At the r²SCAN-D4//ωB97X-D3(BJ) level, the gas-phase dipolar dissociation e⁻ + Mo(CO)$_2$ → Mo(CO)⁻ + CO⁺ + e⁻ (remark: not checked against measurements; a ground state's spin is unsure) shows a thermodynamic threshold (T = 0 K) of 15.09 eV.

According to a mean-field microkinetic model on optB88-vdW//rev-vdW-DF2 (worse than guessing on published processes), plasma-free ALD of Cu metal on Cu(111) with [CuCl]3 and NH$_3$ (doses: 10 Pa for 2 s then 100 Pa for 10 s, with 5 s purges) (remark: this model missed its lab check; growth may be false or begin too cold, as the functionals may put it too far downhill) has an ALD window lower temperature limit, 50–400 °C scan of 350 °C and a high-temperature end of the ALD window for a scan from 50 to 400 °C of 400 °C.

According to PBEsol ΔSCF on r²SCAN geometries, a defect pair of copper at the zinc position and tin at the zinc position in wurtzite ZnO in P6$_3$mc (charge +1, atom: O with 1 Sn at 1.98 Å and 3 Zn at 2.05 to 2.10 Å, 2.0 Å from the defect) (remark: such values missed their lab check) has a ΔBE(O 1s) vs. defect-free bulk of 1.08 eV.

According to r²SCAN + Landauer transport, the Σ9 (114)[1-10] symmetric tilt grain boundary in rock-salt HfN (remark: this method missed its lab check on pure metals' clean boundaries; may not be converged) has an area-specific resistance of 2.42 fΩ m², an electron reflection coefficient R (mean) of 72.9 % and a G/A (Landauer) of 0.3011 ×10¹⁵ S/m².

According to ωB97X-D3(BJ), gaseous BF2(OH2) (name: aquadifluoroboron) has a B partial atomic charge (Hirshfeld) of 0.11 e, a net charge on each F atom from Hirshfeld population analysis of -0.19 e, a Hirshfeld charge on the aqua ligand of 0.27 e, a net Hirshfeld spin population at the B site of 0.74, a Hirshfeld spin density on each fluorine atom of 0.08 and a Hirshfeld spin population on the aqua ligand of 0.11.

At the RPBE//rev-vdW-DF2 level, V$_6$O$_{13}$ in C2/m (remark: not checked against measurements; its phonons are doubtful; open d shells are described poorly without a U) shows a ΔG$_f$(200 °C) from V(s) and O$_2$(g, 1 bar), harmonic approximation of -1.876 eV per atom, a ΔG$_f$(300 °C) from V(s) and O$_2$(g, 1 bar), harmonic approximation of -1.814 eV per atom and a ΔG$_f$(400 °C) from V(s) and O$_2$(g, 1 bar), harmonic approximation of -1.751 eV per atom.

According to r²SCAN ΔSCF on r²SCAN+rVV10 geometries, a Cr atom (in C5CrO5; bonded to 5 C and O, and to 2 Al of the surface) of reacted Cr(CO)6 (split into C5CrO5 (on Al and Ru) and CO (on Al and Ru)) on bare RuAl(110) (coverage 1.00 per nm²) (remark: its lab check passed, but had no case like this; its calibration, in a metal, may not carry over; other products may be lower; less sure for a transition metal in a compound) has a Cr 2p3/2 core-level binding energy (CLBE, Fermi-level reference, aligned to one measured peak) of 573.79 eV.

According to DFT (r2SCAN), a defect pair of carbon at the oxygen position and silicon at the hafnium position in m-HfO$_2$ (in its lowest form at each charge) (remark: not checked against measurements) has a (2+/3+) defect level above the top of the valence band of 1.91 eV, a pressure derivative of the (+3/+2) level position above the valence-band maximum of -15 meV/GPa and a ∂(E$_{CBM}$ − ε(+3/+2))/∂P of 20 meV/GPa.